1. initially clean TiN(100) surface with Cl added to a coverage of 2.8 × 10¹⁴ cm⁻², recoil ejection of TiCl from the surface, T = 0 K, supercell area 0.71 nm², outward normal recoil of the whole TiCl species, with its Ti atom 2.31 Å deeper than the topmost atom and 5 Ti–N bonds to the surface: r²SCAN+rVV10 on r²SCAN geometries (remark: not checked against measurements) frozen-atom removal energy (to take neutral TiCl far away with every atom frozen) 8.54 eV
2. third intermediate in the aqueous cleavage of the Si-O bond of SiF3-OSn(OH)3 (a cluster model of a silicate of Sn) by OH⁻, 3 further explicit waters, etchant at 1 mol/L, associative path; at this point: adduct: B3LYP-D4/C-PCM Si-O distance (bond to the leaving group) 1.810 Å
3. hexagonal gallium mononitride, pair made of Mn on the Ga site and B on the Ga site, charge 0, C1 symmetry, local vibrational mode: the 4th highest of 9, mostly of atoms other than the defect's B, in a phonon gap: r2SCAN (remark: its lab check passed, but had no case like this) isotope shift of the harmonic wavenumber (¹⁰B in place of ¹¹B at the defect's B) 0.7 cm-1
4. reaction H2* → 2 H* on Si-terminated PtSi(011) (axes b < a < c) precovered with 5.1 H per nm², in-plane cell area 1.58 nm²: r²SCAN+rVV10//rev-vdW-DF2 (remark: not checked against measurements) reaction energy (each species adsorbed separately) 0.05 eV
5. amorphous ternary oxide containing gallium and zinc in a mole ratio of 5 to 1, O atom (bonded to 3 Ga; 3.50 Å from the defect) at an O vacancy (charge +2; the missing O was bonded to 3 Ga; nearest metals Ga at 2.2 Å, Ga at 2.5 Å, Ga at 2.6 Å, Ga at 3.1 Å and Zn at 3.1 Å): HSE06 on r²SCAN geometries (remark: such values missed their lab check; a learned potential made the glass) quadrupole coupling C_Q of ¹⁷O 5.04 MHz
6. Pd2Si [P-62m], interstitial Cl, under 1 bar each of HCl and H2, if no compound forms: r²SCAN+rVV10 on rescaled r²SCAN geometries (remark: not checked against measurements) log10 of the solubility in Cl atoms per host atom (100 °C) -46.6, log10 of the solubility in Cl atoms per host atom (400 °C) -28.1, log10 of the solubility in Cl atoms per host atom (800 °C) -19.5
7. monoclinic ZrO2 [P21/c], C on O's site, threefold O site, charge -2: r2SCAN on-site force constant of C (softest direction) 4.5 eV/Å², on-site force constant of C (intermediate direction) 19.1 eV/Å², on-site force constant of C (stiffest direction) 35.5 eV/Å²
8. m-HfO2(-111) surface with mixed hydroxylation, 2.3 bridging and 2.3 terminal OH per nm², reaction O-H* + CoCp2 → O-Co(C5H5)* + CpH (first ligand exchange), A = 1.31 nm² per surface cell: rev-vdW-DF2//r²SCAN+rVV10 (remark: not checked against measurements) adsorption energy before reaction (negative if bound) -0.82 eV, reaction energy (from the separated reactants to the separated products, at the best site found) 0.11 eV, reaction energy (from the separated reactants to the adsorbed products, before desorption) 0.10 eV
9. hydrogenated amorphous Si network (H12Si108) in which 10% of the atoms are H, reaction Si-Si + CH3OH → Si-OCH3 + H-Si of one molecule with one Si-Si bond, attack on Si bonded to 4 Si at one representative 2.38 Å bond, displacing Si bonded to 4 Si at 96°, 110° and 131° to the breaking bond: r²SCAN+rVV10 (remark: barely checked against measurements; a learned potential made the glass; other bonds change too; some cells of the glass have a lower form; probably about 0.2 eV too low, to judge by coupled cluster on molecules; the highest of 2 saddles) transition-state energy (relative to the free gas and the empty glass) 2.84 eV
10. a-InGaZnO (In:Ga:Zn = 2:1:3), O atom (of a hydroxyl; neighbours Zn at 2.02 Å (which has 5 O), In at 2.17 Å (6 O), Zn at 2.18 Å (5 O); H at 0.981 Å; 0.98 Å from the defect) at interstitial H (charge +1; as a hydroxyl; nearest metals Zn at 2.4 Å, Ga at 2.4 Å, In at 2.4 Å, Zn at 2.6 Å and In at 2.7 Å), broadened by 1 eV, energy scale aligned to the experimental peak of ZnO: r²SCAN with a full core hole (remark: not checked against measurements; a learned potential made the glass; includes a lasting rearrangement of the glass) peak cross-section of the O K-edge absorption (1st of 2 peaks) 1.41 Mb, peak cross-section of the O K-edge absorption (2nd of 2 peaks) 1.08 Mb
11. reaction Rh(EtCp)(chd)* → Rh(cyclo[CH2CHCHCHCHCH])(EtCp)* + H* on Rh(211) precovered with 7.3 CO per nm², 1.78 nm² cell, chd: 1,3-cyclohexadiene: harmonic transition-state theory on r²SCAN+rVV10//rev-vdW-DF2 (remark: the same calculation in rev-vdW-DF2 missed its lab check on clean surfaces' barriers; the barrier may be far too high, as the path may not begin at the reactant's lowest pose; the barrier may be too low, as DFT didn't follow the whole path; the slab's lower magnetic state isn't used; may be too fast, as any rise to the separated fragments isn't counted) log10 of the forward rate constant in s⁻¹ (200 °C) -3.1, log10 of the forward rate constant in s⁻¹ (300 °C) -0.3, log10 of the forward rate constant in s⁻¹ (400 °C) 1.7, log10 of the reaction probability per collision from the gas (300 °C, if the layer doesn't block it) 0.0
12. Si(110) slab with every first-layer Si singly terminated by H, C atom (in C5H3F6O2; bonded to 2 C and O) of reacted hexafluoroacetylacetone (enol) (turned into C5H3F6O2 (with H from the slab, on Si)), coverage 0.80 × 10¹⁴ cm⁻²: r²SCAN+rVV10 (remark: other products may be lower) shortest bond length C-C 1.34 Å, longest bond length C-C 1.51 Å, bond length C-O 1.34 Å, height above the adsorbate-free surface's top heavy atom 3.5 Å
13. amorphous ternary oxide containing indium and gallium in a mole ratio of 1 to 5, Ga atom (bonded to 4 O; 2.91 Å from the defect) at interstitial H (charge -1; as H on metal; nearest metals Ga at 1.5 Å, In at 2.5 Å, Ga at 2.8 Å, Ga at 2.9 Å and Ga at 3.2 Å): r2SCAN (remark: such values missed their lab check; a learned potential made the glass; usually not the lowest form at this charge) quadrupole coupling C_Q of ⁷¹Ga 20.0 MHz, field-gradient asymmetry η 0.23
14. alpha-quartz germanium(IV) oxide [P3_121, #152], interstitial Mg atom, lowest-energy state along the hop path: HSE06 (remark: a rival form or path lies close; not checked against measurements) relaxation volume (charge +2, Fermi level at the valence band top) -1.1 Å³, relaxation volume (charge +2, Fermi level at the conduction band bottom) 16.9 Å³
15. metallic silver [Fm-3m, #225], Ru on a lattice site: PBEsol on r²SCAN geometries magnetic moment of Ru 0 μB
16. α-cristobalite SiO2(101) surface with a single-silanol density of 4.9 nm⁻², reaction O-AlMe(OiPr)* + OH → O-Al(OH)(OiPr)* + Me (ligand's substitution by a radical; following O-H* + AlMe2(OiPr) → O-AlMe(OiPr)* + CH4; the grafted Al is bonded to one O and one OH of the surface), A = 1.63 nm² per surface cell: HSE06-D3(BJ)//r²SCAN+rVV10 (remark: not checked against measurements; a barrierless path may exist; an electron probably moves on adsorption; the saddle may be that of another motion; the surface has already gained unpaired spins) activation barrier (from the adsorbed state) 0.40 eV